{"compound": "reaction Ti(N(CH3)2)2Cl2* → Ti(N(CH3)2)Cl2* + N(CH3)2* on Al-terminated γ-TiAl(110)", "method": "r2SCAN+rVV10//rev-vdW-DF2", "remark": "this method puts whole depositions too far uphill; the slab's lower magnetic state isn't used", "ΔE of reaction with adsorbates at infinite separation [eV]": 0.08}
{"compound": "amorphous InGaZnO4", "system": "Ga atom (bonded to 4 O; 3.27 Å from the defect) at an O vacancy (charge 0; the missing O was bonded to 1 Ga and 2 Zn; nearest metals Zn at 1.6 Å, Ga at 1.7 Å, Zn at 1.8 Å, Zn at 2.7 Å and Zn at 3.3 Å)", "method": "LAK on r2SCAN geometries", "remark": "such values missed their lab check; a learned potential made the glass", "⁷¹Ga C_Q [MHz]": -23.1}
{"compound": "polar orthorhombic (Pca21) ZrO2 with La on 3.12% of the cation sites, Gd on 3.12% of the cation sites and compensating vacancies on 1.56% of the O sites", "system": "stress-free, one quasi-random Zr30LaGdO63 cell", "method": "r2SCAN+rVV10", "crystallographic density [g/cm^3]": 6.099, "effective polar vibrational mode frequency [cm^-1]": 296}
{"compound": "Cl at the bcc Mo Σ13 (510)[001] symmetric tilt boundary", "system": "solute at the most compressed Mo site of the GB, 1 atom per 0.76 nm²", "method": "r2SCAN", "remark": "this method missed its lab check", "solute segregation energy, referenced to a substitutional site in bulk Mo (negative values favour segregation) [eV]": -0.96}
{"compound": "halite-type AlN with erbium replacing 4.17% of the host cations", "system": "σ = 0, single SQS configuration, Al₄₆Er₂N₄₈", "method": "HSE06 on r2SCAN+rVV10 geometries", "remark": "this method missed its lab check; 4f levels left out", "calculated band-gap energy (counting any defect levels) [eV]": 5.3}
{"compound": "polar Pca2₁ ZrO₂ containing Gd on 12.5% of cation sites together with compensating O-site vacancies on 3.12% of O sites", "system": "(111) layer biaxially strained by 0%, one Zr₂₈Gd₄O₆₂ quasirandom cell, no configurational averaging", "method": "r2SCAN+rVV10", "remark": "a more distorted form of the stress-free polar phase is lower", "average QTAIM atomic charge of Gd [e]": 2.22, "average QTAIM atomic charge of Zr [e]": 2.68, "average QTAIM atomic charge of O [e]": -1.35}
{"compound": "R3m InGaZnO₄ with 11.1% of the Ga atoms replaced by Nb (1.4×10²¹ cm⁻³)", "system": "ordered uncharged dopants of point symmetry m, crystal with separate gallium and zinc layers, r2SCAN-optimized lattice of the undoped material, spin-orbit effects ignored", "method": "HSE06 on r2SCAN geometries", "remark": "not checked against measurements; another form is close in energy, and other methods may prefer it", "carrier group velocity at the Fermi surface divided by that of the pristine host band, corrected for the array's zone folding": 0.99, "retained spectral weight (unfolded band, Fermi surface) [%]": 95, "Nb character of the band at the Fermi surface [%]": 2.6, "replaced-atom character of the undoped band at the Fermi surface [%]": 1.8}
{"compound": "first intermediate in the aqueous cleavage of the Si-O bond of Si(OH)3-OPO(OH)2 (a cluster model of phosphosilicate glass) by water", "system": "3 further explicit waters, in pure water, associative path; at this point: adduct", "method": "ωB97M-V/SMD//B3LYP-D4", "Wiberg bond order (WBO) of the silicon–oxygen bond to the leaving group": 0.54, "charge of the central Si in Knizia's intrinsic atomic orbital scheme [e]": 1.89, "IAO partial charge of the leaving oxygen atom [e]": -0.98}